## Ba<sub>2</sub>SrMg in P4mm, no. 99, (110) face, 6.0 Å thick film
DFT-r2SCAN results
calculated bandgap energy: 0.00 eV

## Y3MnAl3Si2 in P-62m
DFT (LDA) results
remark: not the ground state
average DOS within approximately ±0.4 eV of the Fermi level: 0.536 states/eV per atom
spin polarization P close to the Fermi level: -46.90 %
largest atomic spin magnetic moment: 1.721 μB
magnetocrystalline anisotropy per atom (positive favours an easy axis over an easy plane): -0.033 meV/atom
K<sub>u</sub>: -0.294 MJ/m³
M<sub>orb</sub> for the most magnetic atomic species: 0.042 μB